Al(CH₃)F₂* dissociation to Al(CH₃)F* + F* at the (0001) surface of ruthenium by rev-vdW-DF2 (remark: this method puts whole depositions too far uphill) → reaction energy (each species adsorbed separately) 0.73 eV
SiC_ad → Cad + Si_ad on the (321) surface of Mo by r2SCAN+rVV10//rev-vdW-DF2 (remark: not checked against measurements) → reaction energy (each species adsorbed separately) 0.04 eV